Simulation summary

| Crystal | Space group | Theory | Volume [Å³ per atom] |
|---|---|---|---|
| GaAlCu2S2Se2 | C2 | Hartree-Fock | 23.1 |
| Al2ZnNiSr | I4mm | HSEsol | 19.0 |
| HgZn4SeTe4 | I-4 | hybrid DFT (HSE06) | 28.8 |
| InAgAu2Cu | P3m1 | PET-OMat-S (machine-learned potential) | 19.3 |